Computed values

crystal & space group & functional & remark & result \\
\hline
Zn$_{4}$HgS$_{5}$ & I$\bar{4}$ & a search for surface states (r2SCAN+rVV10) & may differ on a face or cut of like energy & calculated in-gap extent of unoccupied surface states below the bulk CBM 0.00 eV; calculated band gap narrowing due to occupied surface states 0.02 eV; calculated total extent of surface states into the band gap 0.02 eV \\
Pt$_{2}$ThGe$_{2}$(1 0 0) surface & P4/nmm & r2SCAN & - & surface formation energy 1.3 J/m2 \\
CaBiO2Cl & P21/m & HSE06 & - & calculated band-gap energy 4.6 eV \\
pyrite-type ZnO$_{2}$(1 0 0) surface & - & r2SCAN & - & E$_{vac}$ − E$_{VBM}$ 5.4 eV \\